interstitial H atom near the interface of a GeO2 layer on Ge(001), 6.3 Å into the Ge from interface 1, bonded to 2 Ge at charge +1, bonded to 1 Ge at charge -1; HISS (remark: one site in one model; a metastable level in HSE06; the same calculation in HSE06 missed its lab check); +1/0 trap level above the germanium valence band edge 0.84 eV